Calculated properties

Within DFT (PBEsol), the (1 1 0) face of tetragonal CuNaC2 in P4/mmm (13.1 Å film) is found to have a specific surface energy of 0.19 J m⁻².

Within HISS, the (010) surface of Ga2AlB2P5 in Cm (3.5 Å film) is found to have a calculated lowest direct bandgap of 2.790 eV.

trigonal PtIrBaO6 in P312 was studied in SevenNet-0 (machine-learned potential), where its volume per atom equals 15.7 Å^3/atom.

Boron-site zinc in h-BN (1/24 substitution) was studied in rVV10, where its substitution energy E_sub equals 6.61 eV.

Within HSE06 hybrid DFT, neutral Mg_In in tetragonal AlIn2Mg9 in P4/mmm (48-atom cell, from the pure elements) (remark: doubtful: it includes the strain energy of another functional's geometry) is found to have an E_f of 0.50 eV.

The (1 1 0) face of tetragonal Al2CuCoRu2 in P4/mmm (8.2 Å film) was studied in r2SCAN+rVV10, where its specific surface energy equals 2.51 J m⁻².

Within HSE06 hybrid DFT, Ag_Rh (4-fold site) in tetragonal Al4CuRh3La2 in P-4m2 (1 in 12) is found to have a substitution energy E_sub of 1.65 eV.

A slab model of the (001) surface of Sn4Au (about 10 Å thick, with Sb for the outermost Sn) was studied in r2SCAN meta-GGA, where its calculated energy gap equals 0.00 eV.